Simulation summary

Crystal  System  Functional  Remark  (+2/0) charge transition level above the a-ZrO2 VBM [eV]
oxygen vacancy (V_O) close to the interface between amorphous ZrO2 and amorphous Al2O3  at a depth of 4.2 Å in amorphous Al2O3 from interface 2, 3-fold coordinated by Al  HISS  one site in one model; includes a wider rearrangement of the stack; a lower structure may be missing; the same calculation in HSE06 missed its lab check  5.10